Ca4MgTe4S (Immm) / HSE06 hybrid DFT (remark: doubtful: it includes the strain energy of another functional's geometry) / mixing enthalpy with respect to Immm Ca4MgS5 and Immm Ca4MgTe5 32.51 meV atom⁻¹